Simulation summary

PBEsol predicts that TiRu2 (Cmcm) has a density of states within about 0.2 eV of the Fermi level of 1.155 states/eV per atom and a resistivity times mean free path, ρλ (mean over directions) of 8.996 10⁻¹⁶ Ω m². PET-MAD-S 1.6 (machine-learned potential) gives PtCoO2 delafossite (+1.2% biaxial strain in the (0001) plane) (remark: without LO-TO splitting) a highest zone-center phonon frequency of 705 cm-1. As measured, unstrained PtCoO2 (delafossite, R-3m) has a highest zone-centre phonon of 728 cm⁻¹ (A1g, highest of Raman-active modes only, Raman scattering). HSE06 predicts that Ac4Se3SCl4 (P-43m) has a calculated band gap of 4.42 eV. r2SCAN+D3(BJ)-ATM gives cesium bisulfide (P21/m) (on the lattice of CsHSe) a static dielectric constant of 7.4. r2SCAN predicts that zirconium(IV) selenide (I-42d) has a lowest optical phonon at the zone centre (negative if imaginary) of 48.71 cm⁻¹, a mean electronic relative permittivity of 5.733, a long-wavelength refractive index (mean over directions) of 2.394 and a birefringence (extraordinary less ordinary index) of 0.136. PBEsol gives MgZn4O5 (R-3m) (remark: without LO-TO splitting) a highest zone-center phonon frequency of 586 cm-1. HLE17 gives In2AlGaS4 (Cm) (+1% biaxial strain in the (010) plane, other dimensions held) a calculated band gap of 1.80 eV. HSE06 predicts that Ru2Ni3Ag (P4/mmm) (remark: without LO-TO splitting) has a highest zone-center phonon frequency of 257 cm-1. HSE06 gives In4NP2Sb (P3m1) (remark: without LO-TO splitting) a highest zone-center phonon frequency of 532 cm-1. HISS gives Ti3InSi2 (P4/mmm) (on the lattice of Ti3InAl2) a calculated band gap of 0.00 eV. PBEsol gives Cd5SSe2Te2 (R3m) a volume of 23.6 Å³/atom. MACE-MPA-0 (machine-learned potential) gives Pd2CdZn6 (P-62m) a lowest optical phonon at the zone centre (negative if imaginary) of 27.97 cm⁻¹. MACE-MPA-0 (machine-learned potential) gives PtIr2Cu3 (P-6m2) (+2.25% biaxial strain in the (0001) plane) an energy relative to the unstrained cell of 18.32 meV/atom and a mean in-plane stress, positive in tension of 9.092 GPa. r2SCAN gives BaGeN2 (P4/nmm) a density of states within about 0.2 eV of the Fermi level of 0.233 states/eV per atom. PBE0 predicts that In4Ga3P3As4 (R3m) (+3% uniaxial strain along [0001], other dimensions held) has a calculated band gap of 1.03 eV. HSE06 predicts that Sc2InTe (R3m) has a formation energy of -0.73 eV/atom. r2SCAN+D3(BJ)-ATM predicts that RbBiO2 (C2/c) has a mean electronic relative permittivity of 3.713 and a long-wavelength refractive index (mean over directions) of 1.927. PBEsol gives CaSc2B2O7 (R32) (at 2 GPa) (remark: without LO-TO splitting) a highest zone-center phonon frequency of 1244 cm-1. r2SCAN gives ScZr4Cd (Cmmm) (on the lattice of ScZr4In) (remark: without LO-TO splitting) a highest zone-center phonon frequency of 196 cm-1. HSE06 predicts that NbW3Ti2C3 (P3m1) (on the lattice of NbW3Mo2C3) has a calculated band gap of 0.00 eV. PET-OMAD-S (machine-learned potential) predicts that MgZrPdAg (F-43m) has a formation energy of -0.43 eV/atom. optPBE-vdW predicts that YAu5 (F-43m) has a calculated band gap of 0.00 eV. rVV10 gives Ti3S5Se (Cm) a volume of 20.1 Å³/atom. HISS predicts that CsScS2 (R3m) has a volume of 25.7 Å³/atom.